DFT results

Compound; Space group; Case; Method; Result
MgAl₂Te₄; I4̄, No. 82; -; HSE06 with spin-orbit coupling; computed VBM–CBM gap 2.65 eV
H-LaBO3; P21/m; -; DFT (r2SCAN); formation energy -3.33 eV atom⁻¹
AlSeBr; P21/c; -; hybrid DFT (HSE06); computed VBM–CBM gap 4.61 eV
AlCl₂F; Immm, No. 71; -; optB86b-vdW; exfoliation energy (E_exf) 17.4 meV/Å²
PbAu₂S₂; I4₁/amd, No. 141; -; optB86b-vdW; formation energy -0.21 eV atom⁻¹
LuCuSb₂; P4/nmm, No. 129; -; hybrid DFT (HSE06); computed VBM–CBM gap 0.00 eV
MnNi6AlH; F-43m; -; DFT (PBE); atomic volume 10.3 Å^3/atom
rock-salt CsH; Fm-3m; -; DD-RSH-CAM with spin-orbit coupling; computed Eg^dir − Eg (DD-RSH-CAM) 0.00 eV
V3O; C2/m; element: O; PET-MAD, harmonic (on a structure that the potential relaxed and DFT didn't); "lowest Γ-point optical phonon frequency from a machine-learned potential (negative if imaginary) 136 cm^-1; highest Γ-point phonon frequency without LO-TO splitting (machine-learning potential) 525 cm^-1; phonon ω_min over cell-doubling q (ML potential, < 0 if imaginary) 65 cm^-1; imaginary soft-mode frequency from an ML potential (most negative value, 0 if none) 0 cm^-1; upper limit of the phonon spectrum predicted by an ML potential 562 cm^-1; average phonon frequency from a machine-learning interatomic potential 295 cm^-1"
BaCoWO₆; P312, No. 149; -; r²SCAN+U; "ρ 6.16 g/cm3; energy above the convex hull of competing phases 121 meV per atom"
Cs5InSn3; P21/m; -; hybrid DFT (HSE06); computed VBM–CBM gap 0.74 eV
Rb₃CuSnO₅; P2₁/m, No. 11; -; a learned potential, which relaxed it where DFT didn't; "MLIP-relaxed volume 19.85 Å^3/atom; formation energy after relaxation with a machine-learned potential only -1.488 eV atom⁻¹; energy above the hull after geometry optimization with a machine-learning force field alone 71 meV per atom"
TiIBr₂; C2/m, No. 12; bands: r2scan; DFT (r2SCAN); "frontier d-electron bandwidth W 0.66 eV; largest hopping integral in the frontier d bands 0.137 eV; number of dimensions spanned by the strong hopping paths 2; variation in orbital energy among the frontier d orbitals 0.03 eV"
Ca₃InSb₃; Pnma, No. 62; -; r²SCAN+rVV10; magnetic moment 0.00 μ_B/atom
KGdSnTe₄; P2₁, No. 4; -; r²SCAN+rVV10; formation energy -0.95 eV atom⁻¹
Cs₂LaTe₂Cl; P3̄m1, No. 164; -; hybrid DFT (HSE06); computed VBM–CBM gap 2.45 eV